[TASK] tetragonal BaTiO3: calculated maximum bandgap in the neighbourhood of the Fermi energy = 2.640 eV, calculated HOMO-LUMO gap = 2.640 eV [lab value: band gap 3.3 eV (perovskite, approximate)]